Calculated properties

monoclinic HfO2 in P21/c, substitutional arsenic impurity at the oxygen site (AsO), threefold-coordinated O site, charge state +1, As relaxed off-site into an interstitial–vacancy-like configuration | DFT-PBEsol | distance from As to Hf (the 3rd nearest Hf among the neighbors of As and of its starting site) 3.16 Å | stretching force constant between As and Hf (the 3rd nearest Hf among the neighbors of As and of its starting site) 0.9 eV/Å²